GGA-PBE run on ZrSn2S6, free-standing 2D crystal finished: electron affinity = 5.7 eV
GGA-PBEsol run on InCr3O4Cl4, free-standing 2D crystal (remark: doubtful) finished: electron affinity = 4.6 eV
r²SCAN run on PbSnO2, free-standing 2D crystal, -0.75% uniaxial strain along the shortest lattice vector (remark: doubtful) finished: electron affinity = 3.1 eV
LDA run on WMoS4, sheet finished: electron affinity = 4.2 eV
GGA-PBE run on ordered Cd0.5Hg0.5Br2, free-standing 2D crystal, same cell size and shape as CdHgCl4 finished: electron affinity = 4.7 eV
GGA-PBEsol run on PtO2, sheet, +1.6% biaxial strain in its plane finished: electron affinity = 5.4 eV
GGA-PBE run on GeBiSbTe4, free-standing 2D crystal (remark: doubtful) finished: electron affinity = 4.9 eV
GGA-PBE run on MoSSe, free-standing 2D crystal, uniaxial strain εyy = +0.5%, y in-plane and ⊥ shortest lattice vector (remark: doubtful) finished: electron affinity = 4.3 eV